First-principles data

- hydroxylated m-HfO2(001) [7.6 bridging OH nm⁻², 1.9 OH nm⁻² → Br], reaction OH(surface) + HBr(g) → Br(surface) + H2O(g), 1.05 nm² supercell: RPBE//r2SCAN+rVV10 (remark: not checked against measurements) mean differential reaction energy over the range from zero to this coverage -0.08 eV, mean energy of reaction for raising the coverage from 0.9 per nm² to this value 0.07 eV
- Br-adsorbed Al(111) (θ = 3.6 Br/nm², initially adsorbate-free surface), reaction HBr(g) → Br(surface) + 1/2 H2(g), 0.83 nm² supercell: RPBE//r2SCAN+rVV10 (remark: r2SCAN+rVV10 missed its lab check) mean differential reaction energy over the range from zero to this coverage -0.94 eV